CaZn2P2 (P-3m1)
functional: HSE06's gap, shifted by Allen-Heine-Cardona theory (r2SCAN) and a learned potential's expansion (of a structure that only it relaxed)
band gap at 300 K using r2SCAN phonons: 1.43 eV